Calculated properties

## gas-phase dissociative electron attachment e⁻ + Ti(C5Me5)(OMe)3 → Ti(OMe)3 + C5Me5⁻
ωB97M-V//ωB97X-D3(BJ) results
remark: not checked against measurements
thermochemical reaction threshold ΔE(0 K): 1.59 eV

## gas-phase ion-pair formation e⁻ + 1,3,5-C6H3F3 → C6H2F3⁺ (SMILES Fc1[c]c(F)cc(F)c1) + H⁻ + e⁻, parent molecule: 1,3,5-trifluorobenzene
PBE0-D3(BJ)//ωB97X-D3(BJ) results
remark: not checked against measurements
thermochemical reaction threshold ΔE(0 K): 13.72 eV

## the gas-phase dissociative electron attachment e⁻ + GeCl2(OH)2 → GeCl2(OH)⁻ + OH
B2GP-PLYP-D3(BJ)//ωB97X-D3(BJ) results
remark: not checked against measurements
thermochemical reaction threshold ΔE(0 K): 0.76 eV

## dissociative electron ionisation of an isolated VO(NH2) molecule into VO⁺, neutral NH2 and 2 outgoing electrons
ωB97M-V//ωB97X-D3(BJ) results
remark: not checked against measurements
thermochemical reaction threshold ΔE(0 K): 10.63 eV